SrGa2O4 [I-42d] by DFT (r2SCAN) => average net Bader charge per Sr atom 1.62 e, average net Bader charge per Ga atom 1.90 e, average net Bader charge per O atom -1.35 e
mu-Nb6Co7 [R-3m] by DFT (r2SCAN) => average volume of niobium atoms by Bader partitioning 15.0 Å³, average volume of cobalt atoms by Bader partitioning 12.9 Å³
AgF₂ [Pbcn] by r²SCAN+rVV10 => ΔE_hull 47 meV per atom, atomization energy per atom 2.94 eV atom⁻¹, ρ 6.25 g/cm3 [observed: AgF2 (Pbca): density 5.942 g/cm³ (293 K)]
NaReH₂Cl₈ [P-1] by r²SCAN+rVV10 => average spin moment per Re atom including induced moments 2 μ_B
HfPd₁₂In₃ [P4/mmm] by DFT (r2SCAN) => ε_1 at 633 nm -2.3, imaginary dielectric function ε_2(633 nm) 36
YZrGe [P4/nmm] by DFT (r2SCAN) => nearest-neighbour Zr–Ge distance 2.96 Å, nearest-neighbour Y–Ge distance 3.04 Å
ordered CsI₀.₂₅Cl₀.₇₅ [Cmmm] by r²SCAN+rVV10 => ΔE_hull 58 meV per atom, atomization energy per atom 3.21 eV atom⁻¹, ρ 3.52 g/cm3, formation energy per atom including spin-orbit coupling -2.145 eV atom⁻¹
Li₂SbSe₃ [C2/m] by DFT (r2SCAN) => average net Bader charge per Li atom 0.90 e, average net Bader charge per Sb atom 1.17 e, average net Bader charge per Se atom -0.99 e
Li3Sc3HfSe8 [R-3m] by DFT (r2SCAN) => in-plane electron effective mass m*_ab 0.60 m0, m_e*[001] 1.1 m0
Y₃RhPd₂In₃ [P-62m] by DFT (r2SCAN) => absorption cross section per unit volume of a small sphere in water from 400 to 700 nm 18 μm²/μm³, absorption cross section per unit volume of a small sphere in water from 700 to 1350 nm 7.5 μm²/μm³
Ta₂WSeS₅ [Cm] by hybrid DFT (HSE06) => calculated E_g 0.00 eV
4H(a)-TaSe₂ by hybrid DFT (HSE06) => max. abs. magnetic moment per Ta atom (within atomic spheres) 0.45 μ_B
RbK3O2 [P-4m2] by DFT (r2SCAN) => 4p orbital population per Rb atom (occupied states) 6.0, Rb 4p-band center vs. VBM (occupied states) -10.82 eV, 3p orbital population per K atom (occupied states) 6.0, K 3p-band center vs. VBM (occupied states) -13.66 eV, 2p orbital population per O atom (occupied states) 5.4, O 2p-band center vs. VBM (occupied states) -0.38 eV
CaSnN2 [Pna21] by DFT (r2SCAN) => stiffness coefficient c11 138 GPa, stiffness coefficient c12 116 GPa, stiffness coefficient c13 64.5 GPa, stiffness coefficient c22 175 GPa, stiffness coefficient c23 98.7 GPa, stiffness coefficient c33 119 GPa
SnBi [C2/m] by r²SCAN+rVV10 => ρλ along the worst axis 11.2 ×10⁻¹⁶ Ω m²
V₆Ni₁₆Si₇ [Fm-3m] by DFT (r2SCAN) => incompressibility 202 GPa